Task: estimate the vdW-DF-cx result for YSc2As3 [I4/mmm].
Answer: volume 22 Å³ per atom

Task: estimate the CHGNet 0.3.0 (machine-learned potential) result for Ag6ZnGa [P-6m2] (at 6 GPa).
Answer: volume 16 Å³ per atom